With r²SCAN+SOC, we obtain for intermetallic MgCu₄In [F4̄3m, no. 216] a formation enthalpy of -0.12 eV per atom. With GGA-PBEsol, we obtain for CsAuICl [Cm, no. 8] a computed band-gap energy of 3.22 eV. Calculations on intermetallic SrMgAu₂In₂ [P3̄m1, no. 164] with AM05 (remark: doubtful: it includes the strain energy of another functional's geometry) yield a formation enthalpy of -0.50 eV per atom. Calculations on intermetallic Mg₉InSn₂ [P4/mmm, no. 123] with r2SCAN meta-GGA yield a formation enthalpy of -0.13 eV per atom. With HISS, we obtain for intermetallic AlCo₂Ga [Fm3̄m, no. 225] an atomic volume of 11.0 A^3/atom. With r²SCAN+SOC, we obtain for Hf4CoP [I422] an average DOS within approximately ±0.2 eV of the Fermi level of 0.869 states/eV per atom. With GGA-PBEsol, we obtain for barium strontium lanthanum oxide (Ba₂SrLa₄O₉) [R3, no. 146] a K0 of 97 GPa. With HSE06 hybrid DFT, we obtain for K₃OI [Pm3̄m, no. 221] a computed band-gap energy of 2.26 eV.